Simulation summary

[r2SCAN with HSE06 band edges] sellaite (magnesium fluoride), carbon interstitial (C_i) (remark: a lower state may be missing): zero-phonon transition energy for hole capture by the q = -1 defect = 7.09 eV, E_rel (h⁺ capture at q = -1) = 1.85 eV, mean phonon energy ħω for hole capture at q = -1 = 69 meV, HR factor S, lower limit (h⁺ capture, charge state -1) = 26.9, crossing-point barrier for nonradiative multiphonon hole capture by the center in charge state -1 = 3.71 eV, emission bandwidth at 300 K for hole capture by a center of charge -1 = 0.90 eV
[r2SCAN with HSE06 band edges] YAG (Y3Al5O12) (space group Ia-3d), As on Al's site, on the 16a site with 6 O neighbours at a mean 1.92 Å: zero-phonon transition energy for hole capture by the q = 0 defect = 3.21 eV, E_rel (h⁺ capture at q = 0) = 1.34 eV, mean phonon energy ħω for hole capture at q = 0 = 66 meV, HR factor S, lower limit (h⁺ capture, charge state 0) = 20.1, crossing-point barrier for nonradiative multiphonon hole capture by the center in charge state 0 = 0.66 eV, emission bandwidth at 300 K for hole capture by a center of charge 0 = 0.76 eV